Formula & Space group & System & Theory & N(E) within ~0.4 eV of E$_{F}$ [states/eV per atom] \\
\hline
Ca$_{2}$RhIr$_{3}$Sn$_{4}$ & P$\bar{4}$m2, #115 & - & r2SCAN meta-GGA & 0.469 \\
ScNi$_{2}$Ag & P4/mmm, #123 & point defect $\mathrm{Ti_{Sc}}$, 1/8 substitution & r²SCAN+SOC & 0.579 \\
CaRu$_{4}$Sn$_{6}$ & I$\bar{4}$2m, #121 & point defect $\mathrm{Ga_{Sn}}$ (site 1 of 2), 1/18 substitution & HISS & 0.436 \\
Mo3ReSe8 & Imm2 & As substituting for Se (As_Se) (site 4 of 4), 1 in 16 & HSE12s & 0.141 \\
ZrCoSi & Pnma, #62 & - & v2-sregTM & 0.693 \\
Sr3CaAl8 & P3m1 & neutral Al vacancy (site 1 of 4), 36-atom cell & r2SCAN meta-GGA & 0.454 \\
SrPdAgGe$_{2}$ & I$\bar{4}$m2, #119 & point defect $\mathrm{Sb_{Ge}}$, 1/10 substitution & TM & 0.431 \\
MgLaRhGe$_{2}$ & I$\bar{4}$m2, #119 & point defect $\mathrm{Sr_{La}}$, 1/5 substitution & HSE06 hybrid DFT & 0.387 \\
Nb$_{3}$WMo$_{4}$ & P4/mmm, #123 & - & HSE06 hybrid DFT & 0.471 \\
Ir$_{3}$Pt$_{2}$Pd & P$\bar{1}$, #2 & - & vdW-DF2 & 1.280 \\
ScTe & Fm$\bar{3}$m, #225 & - & HSE06 hybrid DFT & 0.588 \\
Ca$_{2}$Y$_{3}$S$_{6}$ & C2/m, #12 & point defect $\mathrm{Cl_{S}}$ (site 2 of 2), 1/18 substitution & r2SCAN meta-GGA & 0.293 \\